Simulation summary

PET-OMat-S (machine-learned potential) predicts that As3 In6 P1 Sb2 in P3m1, trigonal has a bulk modulus of 52 GPa. MACE-MPA-0+D3(BJ) (machine-learned potential) predicts that Ge1 O8 Si1 Sn2 in Imm2, orthorhombic has a bulk modulus of 205 GPa. PET-OMat-S (machine-learned potential) predicts that Au1 La2 Pt3 Sn4 in Amm2, orthorhombic has a bulk modulus of 93 GPa. MACE-MPA-0 (machine-learned potential) predicts that Fe2 Mn1 in P-3m1, trigonal has a bulk modulus of 115 GPa. LDA predicts that TiSnSSe3 in Cm has a bulk modulus of 41 GPa. rigid-ion Morse (force field) predicts that SnGeSi6O16 in C2/m has a bulk modulus of 293 GPa. PET-OMat-S (machine-learned potential) predicts that C3 Nb2 V3 W1 in R3, rhombohedral has a bulk modulus of 224 GPa. PBE gives K8 S1 Se3 in Pm-3m, cubic a bulk modulus of 16 GPa. GFN1-xTB (tight binding) gives In2GaAl3P6 in P31m a bulk modulus of 70 GPa. PET-MAD-S 1.6 (machine-learned potential) gives In4AsN3 in P-43m a bulk modulus of 106 GPa. EAM (force field) gives WAu7 in Im-3m a bulk modulus of 172 GPa. PBEsol gives As1 Mg3 Sb1 in Pmm2, orthorhombic a bulk modulus of 43 GPa. PET-OMat-S (machine-learned potential) predicts that Ge4 Si1 Sn1 in Imm2, orthorhombic has a bulk modulus of 54 GPa. PET-MAD-S 1.6 (machine-learned potential) predicts that Pt6 S1 Te5 in Cm, monoclinic has a bulk modulus of 54 GPa. SevenNet-0 (machine-learned potential) gives PdSeS in P213 a bulk modulus of 80 GPa. PBEsol gives GaB2Al3As6 in P31m a bulk modulus of 85 GPa.